First-principles data

Within r²SCAN, ScCu2InO4 (space group C2/m) (+2% biaxial strain in the (010) plane) is found to have a lattice constant a of 11.89 Å, a lattice constant b of 3.212 Å, a lattice constant c of 5.791 Å, a density of 5.340 g/cm³, a mean distance to the nearest neighbour of 1.934 Å and a shortest distance from In to its first shell of neighbours of 2.184 Å.
ordered Sn0.5Si0.5O2 (space group Cmmm) (under biaxial strain of -4.5% in the (100) plane) was studied in GGA-PBEsol, where its lattice constant a equals 6.417 Å, its lattice constant b equals 6.147 Å, its lattice constant c equals 2.824 Å, its density equals 6.285 g/cm³, its mean distance to the nearest neighbour equals 1.815 Å and its shortest distance from O to its first shell of neighbours equals 1.780 Å.
Within rVV10, C1 Ge2 Pb1 Si2 (space group P3m1) (under biaxial strain of +1.6% in the (0001) plane) is found to have a lattice constant a of 3.329 Å, a lattice constant c of 12.64 Å, a density of 5.759 g/cm³, a mean distance to the nearest neighbour of 2.297 Å, a shortest distance from Ge to its first shell of neighbours of 2.403 Å and a longest distance from Ge to its first shell of neighbours of 2.514 Å.
Within GGA-PBEsol, C4 Fe1 Zn3 (space group Immm) (at 4 gigapascals) is found to have a lattice constant a of 3.440 Å, a lattice constant b of 4.264 Å, a lattice constant c of 10.44 Å, a density of 6.506 g/cm³, a mean distance to the nearest neighbour of 1.753 Å and a shortest distance from Zn to its first shell of neighbours of 2.163 Å.
Within GGA-PBEsol, Ca1 Ge2 Mg1 Si2 (space group R3m) (uniaxial strain ∥ [1-100]: -4.5%) is found to have a lattice constant a of 3.730 Å, a lattice constant c of 29.82 Å, a density of 3.575 g/cm³, a mean distance to the nearest neighbour of 2.570 Å, a shortest distance from Ge to its first shell of neighbours of 2.435 Å and a longest distance from Ge to its first shell of neighbours of 2.470 Å.
F5 Ni1 O1 Sn1 (space group C2/m) was studied in PBE+U, where its lattice constant a equals 9.347 Å, its lattice constant b equals 6.476 Å, its lattice constant c equals 8.268 Å and its β of the conventional cell equals 123.0 °.
Cd1 O2 Se1 Ti1 (space group P4/mmm) was studied in GGA-PBEsol, where its lattice constant a equals 3.799 Å, its lattice constant c equals 5.330 Å, its density equals 5.854 g/cm³ and its mean distance to the nearest neighbour equals 2.210 Å.
In the lab, GaN (P63mc) shows a = 3.189, c = 5.186 Å (wurtzite, single crystal, 5e+19 carriers per cm³, 298 K, platelets grown at high pressure, high free-electron concentration, X-ray diffraction) and a density of 6.1 g/cm³ (wurtzite, 300 K). wurtzite GaN was studied in GGA-PBE, where its lattice constant a equals 3.222 Å, its lattice constant c equals 5.248 Å, its density equals 5.895 g/cm³ and its mean distance to the nearest neighbour equals 1.969 Å.